Computed values

ScVGe2Si2 (space group Amm2), (010) surface, 3.6 Å film
functional: DFT (PBEsol)
surface energy: 1.67 J/m2

O3 Y2 (space group No. 114), (001) face, film thickness 11.7 Å
functional: optB88-vdW
remark: doubtful: it includes the strain energy of another functional's geometry
surface energy: 1.49 J/m2
observed: O3 Y2 (cubic, Ia-3): mean surface energy 1.66 J/m² (surface enthalpy)

N2 Ta1 W1 (space group No. 8), (010) face, film thickness 7.6 Å
functional: r2SCAN meta-GGA
remark: doubtful: it includes the strain energy of another functional's geometry
surface energy: 1.36 J/m2

LiNiCdIn (space group F-43m), (110) surface, 4.5 Å film
functional: PET-OMat-S (machine-learned potential)
surface energy: 0.77 J/m2

Nb1 P1 (space group No. 109), (110) face, film thickness 7.0 Å
functional: vdW-DF-C09
remark: doubtful: it includes the strain energy of another functional's geometry
surface energy: 2.71 J/m2

GaSe (space group P63/mmc), (10-10) surface, 6.5 Å film
functional: MACE-MPA-0 (machine-learned potential)
surface energy: 0.22 J/m2

W3Ni (space group Pm-3m), (111) surface, 4.5 Å film
functional: PET-OMat-S (machine-learned potential)
surface energy: 2.70 J/m2

Cu1 K1 Mn1 S2 (space group No. 119), (100) face, film thickness 5.8 Å
functional: MACE-MPA-0 (machine-learned potential)
surface energy: 0.49 J/m2

MgReN2 (space group P63/mmc), (11-20) surface, 5.8 Å film
functional: r2SCAN meta-GGA
surface energy: 1.67 J/m2

Ca2 Mg1 Pb2 Sr1 (space group No. 31), (100) face, film thickness 10.2 Å
functional: DFT (PBEsol)
remark: doubtful: it includes the strain energy of another functional's geometry
surface energy: 0.72 J/m2

Br1 Cl4 Na5 (space group No. 166), (11-20) face, film thickness 6.0 Å
functional: DFT (PBEsol)
surface energy: 0.35 J/m2

anti-PbCl2-type Cs2Se, (001) face, film thickness 21.4 Å
functional: DFT-LDA
remark: doubtful: it includes the strain energy of another functional's geometry
surface energy: 0.21 J/m2

Pb1 Se5 Sn4 (space group No. 139), (100) face, film thickness 4.2 Å
functional: MACE-MPA-0 (machine-learned potential)
surface energy: 0.12 J/m2

wurtzite ZnO, (10-10) face, film thickness 8.4 Å
functional: DFT (PBE)
remark: doubtful: it includes the strain energy of another functional's geometry
surface energy: 0.89 J/m2

Ag1 Au1 (space group No. 166), (11-20) face, film thickness 4.4 Å
functional: DFT (PBEsol)
remark: doubtful: it includes the strain energy of another functional's geometry
surface energy: 1.25 J/m2

Co1 Ge1 Ni1 Si1 (space group No. 31), (010) face, film thickness 15.8 Å
functional: PET-OMat-S (machine-learned potential)
surface energy: 1.85 J/m2

Hg2 Te3 Zn1 (space group No. 44), (010) face, film thickness 6.7 Å
functional: r2SCAN meta-GGA
surface energy: 0.18 J/m2

B1 Co1 (space group No. 62), (100) face, film thickness 7.6 Å
functional: DFT (PBEsol)
surface energy: 3.51 J/m2

ScInO3 (space group R-3), (11-20) surface, 10.7 Å film
functional: DFT (PBEsol)
remark: doubtful: it includes the strain energy of another functional's geometry
surface energy: 1.55 J/m2

N5 Nb3 Ta2 (space group No. 5), (100) face, film thickness 15.5 Å
functional: DFT (PBE)
surface energy: 3.01 J/m2

Al1 In1 O3 (space group No. 160), (11-20) face, film thickness 11.5 Å
functional: r2SCAN meta-GGA
remark: doubtful: it includes the strain energy of another functional's geometry
surface energy: 1.46 J/m2

TiSi (space group Cmmm), (010) surface, 12.3 Å film
functional: DFT-LDA
surface energy: 1.49 J/m2

P1 W1 (space group No. 109), (100) face, film thickness 4.8 Å
functional: PET-OMat-S (machine-learned potential)
surface energy: 2.28 J/m2

Al3BP4 (space group Cm), (010) surface, 5.6 Å film
functional: MACE-MPA-0 (machine-learned potential)
surface energy: 0.60 J/m2